According to DFT (r2SCAN), HfMo$_2$N$_3$ [#182] has an average volume per atom of 10.6 Å3/atom. According to hybrid DFT (HSE06), TiNb$_3$CN$_3$ [#160] (remark: doubtful: it includes the strain energy of another functional's geometry) has a ΔE$_f$ of -1.17 eV/atom.